First-principles data

According to ωB97M-V//ωB97X-D3(BJ), the gas-phase dissociation SiHFClI → SiFClI + H (remark: not checked against measurements) has an energy required to break the bond at T = 0 K of 3.88 eV.

According to harmonic transition-state theory on r2SCAN+rVV10//rev-vdW-DF2, the reaction Ru(CF3C(O)CC(CF3)O)(hfac)(CO)2* → Ru(hfac)(CO)2* + CF3C(O)CC(CF3)O* on Ru(0001) (hfac: hexafluoroacetylacetonate) (remark: the same calculation in rev-vdW-DF2 missed its lab check on barriers; close to its periodic image, so may depend on the cell's size) has a log10 of the forward rate coefficient in s⁻¹ at 200 °C of 2.7, a log10 of the forward rate coefficient in s⁻¹ at 300 °C of 4.4, a log10 of the forward rate coefficient in s⁻¹ at 400 °C of 5.7 and a log10 of the reverse rate constant in s⁻¹ at 300 °C, per site at unit coverages of -1.7.

At the scalar-relativistic r2SCAN level, a neutral Ag atom interacting with a neutral Re atom in vacuum (lowest of the calculated electronic states) shows a HOMO level at 0.9 Å separation of -4.44 eV, a HOMO level at 1 Å separation of -4.58 eV, a HOMO level at 1.1 Å separation of -4.41 eV, a HOMO level at 1.2 Å separation of -4.48 eV, a HOMO level at 1.3 Å separation of -4.29 eV and a HOMO level at 1.4 Å separation of -4.56 eV.

At the transition-state theory with Eckart tunneling on ωB97M-V//ωB97X-D3(BJ) (ωB97X-V for some structures) level, the ligand redistribution MoF6(g) + TiCl4(g) → MoClF5(g) + TiCl3F(g) (remark: not checked against measurements) shows a high-pressure-limit log₁₀(reaction efficiency per collision) at 100 °C of -11.4, a high-pressure-limit log₁₀(reaction efficiency per collision) at 200 °C of -10.1, a high-pressure-limit log₁₀(reaction efficiency per collision) at 300 °C of -9.3 and a high-pressure-limit log₁₀(reaction efficiency per collision) at 400 °C of -8.6.

At the HSE06 level, Mg on Zn's site next to interstitial F in InGaZnO4 in P2/m (Ga and Zn ordered in rows, charge 0, spin 1/2, about C1 symmetry) (remark: a lower, rearranged state exists) shows a net spin magnetization summed over all F sites of 0.03 electrons, a net spin magnetization summed over all Ga sites of -0.01 electrons, a net spin magnetization summed over all In sites of 0.00 electrons, a net spin magnetization summed over all Mg sites of 0.00 electrons, a net spin magnetization summed over all O sites of 0.98 electrons and a net spin magnetization summed over all Zn sites of 0.00 electrons.

According to scalar-relativistic r2SCAN, a neutral Al atom interacting with a neutral V atom in vacuum (lowest-energy spin-unrestricted solution found) has a Nα − Nβ at R = 0.45 Å of 2, a Nα − Nβ at R = 0.5 Å of 2, a Nα − Nβ at R = 0.6 Å of 2, a Nα − Nβ at R = 0.7 Å of 2, a Nα − Nβ at R = 0.8 Å of 4 and a Nα − Nβ at R = 0.9 Å of 4.

According to r²SCAN, Al on Pd's site paired with one Pd vacancy in trigonal Pd-Al compound Pd2Al3 in P-3m1, #164 (remark: not checked against measurements; a lower path may exist) has a saddle-point volume minus initial-state volume for a basal-plane jump of 2.4 Å³, a Vineyard prefactor of the jump rate, basal-plane hop of 33 THz and an absolute value of the imaginary vibrational frequency at the transition state for diffusion within the basal plane of 1.9 THz.

According to r2SCAN+rVV10 on rescaled rev-vdW-DF2 geometries, one Mo atom replacing one Si atom 4.5 Å under the Si-terminated (111) face of CoSi2 (remark: the same calculation in rev-vdW-DF2 missed its lab check on pure metals; the thin clean slab is slightly more stable with its upper planes slid) has a Mo_Si defect formation energy with chemical potentials from solid Mo and solid Si of 0.67 eV and a segregation energy E_seg with respect to the same type of site at a depth of 6.1 Å (negative if this site is favoured) of 0.03 eV.